First-principles data

| Formula | Case | Method | Remark | Result |
|---|---|---|---|---|
| amorphous oxide of In and Ga in the atomic ratio 1:5 | O atom (bonded to 1 In and 2 Ga; 3.22 Å from the defect) at interstitial H (charge +1; as a hydroxyl; nearest metals Ga at 2.4 Å, In at 2.6 Å, Ga at 2.7 Å, Ga at 2.9 Å and Ga at 3.0 Å) | r2SCAN | such values missed their lab check; a learned potential made the glass; the sign means little, as η is near 1 | ¹⁷O C_Q 3.20 MHz; EFG asymmetry parameter η 0.97 |
| amorphous oxide of In and Ga in the atomic ratio 2:1 | O atom (bonded to 3 In and 1 Ga; 3.05 Å from the defect) at an O vacancy (charge 0; the missing O was bonded to 2 In and 2 Ga; nearest metals Ga at 1.6 Å, In at 2.1 Å, Ga at 2.2 Å, In at 2.4 Å and Ga at 3.4 Å) | HSE06 on r2SCAN geometries | such values missed their lab check; a learned potential made the glass; the structure isn't a minimum in HSE06; the sign means little, as η is near 1 | ¹⁷O C_Q -2.88 MHz |
| amorphous oxide of In and Zn in the atomic ratio 2:1 | O atom (bonded to 2 In and 2 Zn; 3.20 Å from the defect) at an O vacancy (charge 0; the missing O was bonded to 4 In; nearest metals In at 1.7 Å, In at 2.4 Å, In at 2.5 Å, In at 2.8 Å and Zn at 3.7 Å) | LAK on r2SCAN geometries | such values missed their lab check; a learned potential made the glass; includes a lasting rearrangement of the glass; the sign means little, as η is near 1 | ¹⁷O C_Q -1.16 MHz |
| amorphous Ga-Zn oxide (Ga:Zn = 1:1) | O atom (bonded to 2 Ga and 2 Zn at 1.86 to 2.11 Å), defect-free, quenched sample 3 | r2SCAN with semicore states | such values missed their lab check; a learned potential made the glass | ¹⁷O C_Q 2.93 MHz |
| amorphous oxide of Ga and Zn in the atomic ratio 5:1 | O atom (bonded to 3 Ga; 3.98 Å from the defect) at an O vacancy (charge 0; the missing O was bonded to 3 Ga; nearest metals Ga at 1.6 Å, Ga at 1.7 Å, Ga at 2.3 Å, Ga at 3.2 Å and Ga at 3.3 Å) | LAK on r2SCAN geometries | such values missed their lab check; a learned potential made the glass; includes a lasting rearrangement of the glass | ¹⁷O C_Q 3.63 MHz |
| amorphous In-Ga-Zn oxide (In:Ga:Zn = 3:2:1) | O atom (bonded to 2 In and 2 Zn; 3.68 Å from the defect) at an O vacancy (charge +2; the missing O was bonded to 2 In, 1 Ga and 1 Zn; nearest metals Ga at 2.0 Å, In at 2.1 Å, Zn at 2.2 Å, In at 2.2 Å and In at 3.4 Å) | LAK on r2SCAN geometries | such values missed their lab check; a learned potential made the glass | ¹⁷O C_Q -1.67 MHz |
| amorphous oxide of Ga and Zn in the atomic ratio 1:2 | O atom (bonded to 2 Ga and 1 Zn; 2.52 Å from the defect) at an O vacancy holding two H (charge +2; as one H on metal and a hydroxyl; the missing O was bonded to 2 Ga and 1 Zn; nearest metals Ga at 1.9 Å, Ga at 1.9 Å, Ga at 2.9 Å, Zn at 3.0 Å and Zn at 3.3 Å) | HSE06 on r2SCAN geometries | such values missed their lab check; a learned potential made the glass; the sign means little, as η is near 1 | ¹⁷O C_Q 5.59 MHz |
| amorphous oxide of In and Ga in the atomic ratio 1:2 | O atom (bonded to 3 Ga at 1.88 to 1.95 Å), quenched, defect-free, sample ID 3 | LAK on r2SCAN geometries | such values missed their lab check; a learned potential made the glass | ¹⁷O C_Q 5.90 MHz |
| amorphous In-Ga-Zn oxide (In:Ga:Zn = 3:1:1) | O atom (bonded to 2 In, 1 Ga and 1 Zn; 3.07 Å from the defect) at an O vacancy (charge +2; the missing O was bonded to 3 In and 1 Zn; nearest metals In at 2.5 Å, In at 2.6 Å, Zn at 2.7 Å, In at 2.9 Å and In at 3.4 Å) | LAK on r2SCAN geometries | such values missed their lab check; a learned potential made the glass | ¹⁷O C_Q 1.92 MHz |
| amorphous In-Ga oxide (In:Ga = 1:1) | O atom (bonded to 4 In; to 3 In without the defect; 3.02 Å from the defect) at an O vacancy with one H 3.2 Å away (charge -1; as H on metal; the missing O was bonded to 3 In and 1 Ga; the metals nearest to the vacant site are Ga at 1.7 Å, In at 1.8 Å, In at 2.5 Å, Ga at 3.6 Å and Ga at 3.7 Å) | r2SCAN | such values missed their lab check; a learned potential made the glass; metals trap two of the electrons, and in HSE06 such forms are almost never as stable as charge +1 | ¹⁷O C_Q -3.29 MHz; EFG asymmetry parameter η 0.49 |
| amorphous oxide of In and Zn in the atomic ratio 5:1 | O atom (bonded to 2 In and 2 Zn; 3.51 Å from the defect) at interstitial H (charge -1; as H on metal; nearest metals Zn at 1.8 Å, In at 2.0 Å, In at 3.3 Å, In at 3.3 Å and In at 3.4 Å) | r2SCAN | such values missed their lab check; a learned potential made the glass; usually not the lowest form at this charge | ¹⁷O C_Q 3.99 MHz; EFG asymmetry parameter η 0.38 |
| amorphous In-Ga-Zn-O (In:Ga:Zn = 2:1:3) | O atom (bonded to 1 In, 2 Ga and 1 Zn; 2.94 Å from the defect) at interstitial H (charge +1; as a hydroxyl; nearest metals Zn at 2.4 Å, Zn at 2.5 Å, In at 2.5 Å, Ga at 2.7 Å and In at 2.7 Å) | HSE06 on r2SCAN geometries | such values missed their lab check; a learned potential made the glass; includes a lasting rearrangement of the glass | ¹⁷O C_Q 2.39 MHz |
| amorphous oxide of In and Ga in the atomic ratio 3:1 | O atom (bonded to 4 In; 3.45 Å from the defect) at an O vacancy (charge 0; the missing O was bonded to 3 In; nearest metals In at 1.6 Å, In at 2.2 Å, In at 2.6 Å, In at 2.8 Å and Ga at 3.0 Å) | LAK on r2SCAN geometries | such values missed their lab check; a learned potential made the glass | ¹⁷O C_Q -1.16 MHz |
| amorphous In-Ga-Zn-O (In:Ga:Zn = 2:3:1) | O atom (bonded to 1 Ga and 2 Zn at 1.83 to 1.93 Å), quenched, defect-free, sample ID 4 | LAK on r2SCAN geometries | such values missed their lab check; a learned potential made the glass | ¹⁷O C_Q 4.90 MHz |
| non-crystalline Ga2O3 | O atom (bonded to 3 Ga; 3.15 Å from the defect) at interstitial H (charge +1; as a hydroxyl; nearest metals Ga at 2.4 Å, Ga at 2.5 Å, Ga at 2.7 Å, Ga at 3.0 Å and Ga at 3.5 Å) | LAK on r2SCAN geometries | such values missed their lab check; a learned potential made the glass; includes a lasting rearrangement of the glass | ¹⁷O C_Q 5.65 MHz |
| amorphous In-Ga-Zn-O (In:Ga:Zn = 1:4:1) | O atom (bonded to 2 In and 2 Ga; 2.97 Å from the defect) at an O vacancy (charge +2; the missing O was bonded to 1 In, 2 Ga and 1 Zn; nearest metals In at 2.4 Å, Ga at 2.5 Å, Zn at 2.7 Å, Ga at 2.8 Å and Zn at 3.2 Å) | LAK on r2SCAN geometries | such values missed their lab check; a learned potential made the glass; includes a lasting rearrangement of the glass | ¹⁷O C_Q 1.29 MHz |
| amorphous In-Ga-Zn-O (In:Ga:Zn = 4:1:1) | O atom (bonded to 4 In at 2.12 to 2.40 Å), quenched, defect-free, sample ID 5 | r2SCAN with semicore states | such values missed their lab check; a learned potential made the glass | ¹⁷O C_Q -3.34 MHz |
| amorphous In-Ga-Zn-O (In:Ga:Zn = 1:3:6) | O atom (bonded to 1 Ga and 2 Zn at 1.83 to 1.98 Å), quenched, defect-free, sample ID 5 | r2SCAN with semicore states | such values missed their lab check; a learned potential made the glass; the sign means little, as η is near 1 | ¹⁷O C_Q 4.92 MHz |
| amorphous In-Zn oxide (In:Zn = 1:5) | O atom (bonded to 4 Zn; 3.16 Å from the defect) at an O vacancy (charge +2; the missing O was bonded to 1 In and 3 Zn; nearest metals Zn at 1.7 Å, Zn at 1.9 Å, Zn at 2.5 Å, In at 2.7 Å and Zn at 3.3 Å) | LAK on r2SCAN geometries | such values missed their lab check; a learned potential made the glass; includes a lasting rearrangement of the glass; the sign means little, as η is near 1 | ¹⁷O C_Q -2.99 MHz |
| amorphous In-Ga-Zn-O (In:Ga:Zn = 1:2:1) | O atom (bonded to 1 In, 1 Ga and 1 Zn; 2.03 Å from the defect) at interstitial H (charge -1; as a hydroxyl; nearest metals Zn at 2.2 Å, Ga at 2.2 Å, In at 2.7 Å, Zn at 2.8 Å and Ga at 3.1 Å) | LAK on r2SCAN geometries | such values missed their lab check; a learned potential made the glass; metals trap two of the electrons, and in HSE06 such forms are almost never as stable as charge +1 | ¹⁷O C_Q 4.04 MHz |
| amorphous Ga-Zn oxide (Ga:Zn = 2:1) | O atom (bonded to 1 Ga and 2 Zn at 1.83 to 1.95 Å), defect-free, quenched sample 6 | r2SCAN with semicore states | such values missed their lab check; a learned potential made the glass | ¹⁷O C_Q 4.06 MHz |
| amorphous In-Ga-Zn-O (In:Ga:Zn = 5:1:6) | O atom (bonded to 2 In and 2 Zn; 3.35 Å from the defect) at interstitial H (charge +1; as a hydroxyl; nearest metals Zn at 2.4 Å, Zn at 2.4 Å, In at 2.6 Å, Ga at 2.7 Å and In at 2.9 Å) | r2SCAN | such values missed their lab check; a learned potential made the glass | ¹⁷O C_Q 3.02 MHz; EFG asymmetry parameter η 0.45 |
| amorphous In-Ga-Zn-O (In:Ga:Zn = 2:1:2) | O atom (bonded to 2 In and 2 Zn; 2.63 Å from the defect) at an O vacancy with one H 2.3 Å away (charge -1; as H on metal; the missing O was bonded to 2 In and 1 Zn; the metals nearest to the vacant site are In at 1.6 Å, In at 1.8 Å, Zn at 2.3 Å, Zn at 2.8 Å and Zn at 3.3 Å) | r2SCAN | such values missed their lab check; a learned potential made the glass; metals trap two of the electrons, and in HSE06 such forms are almost never as stable as charge +1 | ¹⁷O C_Q 1.54 MHz; EFG asymmetry parameter η 0.55 |
| amorphous oxide of In and Zn in the atomic ratio 1:2 | O atom (bonded to 2 In and 2 Zn; 3.36 Å from the defect) at an O vacancy holding two H (charge +2; as one H on metal and a hydroxyl; the missing O was bonded to 2 In and 1 Zn; nearest metals Zn at 1.9 Å, In at 2.0 Å, In at 2.0 Å, In at 3.2 Å and Zn at 3.9 Å) | LAK on r2SCAN geometries | such values missed their lab check; a learned potential made the glass | ¹⁷O C_Q 1.71 MHz |
| InGaZnO4 (amorphous, quench rate = 3 K/ps) | O atom (bonded to 1 In, 1 Ga and 1 Zn at 1.84 to 2.20 Å) (the lower in coupling of 2 such), quenched, defect-free, sample ID 6 | LAK on r2SCAN geometries | such values missed their lab check; a learned potential made the glass; the sign means little, as η is near 1 | ¹⁷O C_Q -2.78 MHz |
| amorphous In2O3 | O atom (bonded to 3 In; 2.56 Å from the defect) at an O vacancy holding two H (charge 0; as two H on metals; the missing O was bonded to 4 In; nearest metals In at 2.1 Å, In at 2.2 Å, In at 2.4 Å, In at 2.9 Å and In at 3.9 Å) | r2SCAN | such values missed their lab check; a learned potential made the glass | ¹⁷O C_Q 4.42 MHz; EFG asymmetry parameter η 0.62 |